Simulation summary

With r2SCAN+rVV10, we obtain for the reaction O-H* + Ti(NMe2)4 → O-Ti(NMe2)3* + HNMe2 (first ligand exchange) on GaN(0001) with θ(OH) = 0.75 and θ(H₂O) = 0.25 per top-layer Ga atom (1.05 nm² surface cell) (remark: not checked against measurements; other bonds change too; the polar slab has an unscreened field) a reaction energy from separated reactants to separated products of -2.59 eV and an energy of reaction from isolated reactants to adsorbed products, before any product desorbs of -1.55 eV.

With rev-vdW-DF2, we obtain for Ir(CH₂CHCH₂)(CO)₃* → Ir(CO)₃* + CH₂CHCH₂* on NH-precovered Ir(111) (5.6 NH/nm²) (surface cell area 1.61 nm²) (remark: this method missed its lab check on clean surfaces' barriers; a bond is so stretched that an adsorbate may be little more than its pieces; a ligand is bound by another atom than usual; the layer rearranges into a higher form than its reference, and a lower one may exist; an adsorbed state may be short-lived; the layer has a lower arrangement that the search missed; the barrier may be far too high, as the path may not begin at the reactant's lowest pose; the search may have missed a lower arrangement of the layer; the barrier may be far too high, as the top wasn't joined to the reactant; no saddle, as the path falls straight to the products) an Ea along the proposed path (from the adsorbed reactant) of 0.94 eV.

With DFT-r2SCAN, we obtain for a Ga atom (bonded to 5 O; to 4 O without the defect; 3.86 Å from the defect) at an O vacancy holding one H (charge +1; as H on metal; the missing O was bonded to 3 Ga; nearest metals Ga at 1.7 Å, Ga at 1.9 Å, Ga at 2.2 Å, In at 3.2 Å and Ga at 3.7 Å) in amorphous indium-gallium oxide (1:2 In:Ga) (remark: such values missed their lab check; a learned potential made the glass; includes a lasting rearrangement of the glass; the sign means little, as η is near 1) a ⁷¹Ga C_Q of -18.3 MHz and a ηQ of 0.91.

With r2SCAN ΔSCF on r2SCAN+rVV10 geometries, we obtain for a surface Al atom (bonded to 3 N and F; 1.8 Å below the adsorbate-free surface's top heavy atom) beside intact adsorbed CO on AlN(0001) slab with three F adatoms per four first-layer Al atoms (adsorbed at an areal density of 1.00/nm²) (remark: its lab check passed, but had no case like this; the slab has an unscreened polarization field; the slab's own field lowers the top's lines by roughly 0.55 eV against the substrate's; a bond of the surface opens) an Al 2p3/2 core-level shift with respect to the substrate line of 1.04 eV and an initial-state Al 2p3/2 chemical shift referenced to the substrate signal of 0.77 eV.

Calculations on a surface Ni atom (bonded to H and 3 Si, and to Si of the adsorbate; 0.2 Å above the adsorbate-free surface's top heavy atom) beside intact adsorbed SiH2 on pristine (010) facet of Pnma NiSi (smallest lattice constant b) (adsorbed at an areal density of 0.89/nm²) with RPBE ΔSCF on r2SCAN+rVV10 geometries (remark: its lab check passed, but had no case like this; the thin slab distorts; the surface is metastable, as it has a lower form; at best metastable, as a reacted form is lower; a bond of the surface opens) yield a Ni 2p3/2 core-level shift with respect to the substrate line of -0.86 eV.

With harmonic transition-state theory on rev-vdW-DF2, we obtain for the reaction Al(hfac)I* → AlI* + hfac* on Al/Cu-terminated η2-CuAl(001) (axes b < c < a) (hfac: hexafluoroacetylacetonate) (remark: this method missed its lab check on barriers; the barrier may be too low, as DFT didn't follow the whole path) a base-10 logarithm of the forward reaction rate constant in s⁻¹ at 200 °C of -3.7, a base-10 logarithm of the forward reaction rate constant in s⁻¹ at 300 °C of -0.7, a base-10 logarithm of the forward reaction rate constant in s⁻¹ at 400 °C of 1.4 and a log10 of the reverse rate constant in s⁻¹ at 300 °C, per site at unit coverages of 5.8.

With DFT-HSE06, we obtain for aluminum on the silicon site near the interface of SiO₂ on polar-face Al₀.₂₅Ga₀.₇₅N (1.9 Å deep in a-SiO₂ on N-face Al₀.₂₅Ga₀.₇₅N (0001̄), interface 2, 1 N + 3 O neighbours) (remark: one site in one model; this method missed its lab check; includes rebonding) a vertical charge transition level above the Al₀.₂₅Ga₀.₇₅N VBM (charge 0 → -1) of 2.40 eV, an E_rel (q: 0 → -1, after the vertical transition) of 1.10 eV, a vertical charge transition level above the Al₀.₂₅Ga₀.₇₅N VBM (charge -1 → 0) of 0.24 eV, an E_rel (q: -1 → 0, after the vertical transition) of 1.06 eV and a ΔQ (0/-1) of 8.0 amu^½ Å.

With LDA on r2SCAN+rVV10 geometries, we obtain for a shorted capacitor of wurtzite Al0.67Sc0.33N (0001) on Pt(111) and under W(110) (8 cation planes thick, ordered alloy with zigzag chains of the rarer cation, fcc Pt and bcc W strained to fit the film, abrupt single-domain model, polarized toward the top interface) (remark: not checked against measurements; an electrode reconstructed) an out-of-plane E-field in the film (negative if depolarizing) of -2.0 MV/cm.

Calculations on an O atom (bonded to 1 H at 0.97 Å and 3 Hf at 2.21 to 2.41 Å; bonded to the added H; 2.9 Å into the amorphous HfO2 from the interface) at interstitial H (charge +1; 3.3 Å into the amorphous HfO2 from the interface) in a stack of a-HfO₂/a-InGaZnO₄ stack with HSE06 ΔSCF (remark: atoms' shifts narrowly missed their lab check; one small model of the interface) yield an O 1s CLS vs. mean BE inside defect-free a-HfO₂ of 2.56 eV.

With DFT (LDA), we obtain for a bilayer of PtSSe (Se-Pt-S from the bottom) on H-MoTe2 in AbA CaB stacking (stacking sequence read from the bottom up, capital letters denote anions, lattice-matched by strain) (remark: not checked against measurements) a valence-band maximum (VBM) vs. vacuum above the slab of -5.904 eV and a CBM energy referenced to the top-surface vacuum level of -5.088 eV.

Calculations on a free-standing (101) film of 6 cation layers cut from polar orthorhombic (Pca21) Hf0.5Zr0.5O2 (polar axis c, Hf and Zr in alternate planes, 1×2 cell, with 1 × (O²⁻ added on the positive face and O²⁻ taken off on the negative face) per 74 Å² cell) with r2SCAN on r2SCAN+rVV10 geometries (remark: not checked against measurements) yield a vacuum level difference between the polar faces (positive minus negative) of 0.35 eV.

With HSE06 on r2SCAN geometries, we obtain for a Zn atom (bonded to 4 O; 2.73 Å from the defect) at an O vacancy (charge +2; the missing O was bonded to 2 In and 1 Zn; nearest metals Zn at 2.2 Å, In at 2.3 Å, In at 2.4 Å, Zn at 2.7 Å and In at 3.0 Å) in amorphous oxide with a metal composition of In:Ga:Zn = 3:1:2 (remark: such values missed their lab check; a learned potential made the glass; includes a lasting rearrangement of the glass; the sign means little, as η is near 1) a C_Q (e²qQ/h) of ⁶⁷Zn of -13.6 MHz.